Compound & Symmetry & Method & Average distance between Nb and its 4 nearest neighbours [angstrom] \\
\hline
Hf4NbW3C6 & P1 & r²SCAN & 2.177 \\
Ti$_{3}$TaNb$_{2}$Ge$_{4}$ & Amm2 & r²SCAN & 2.666 \\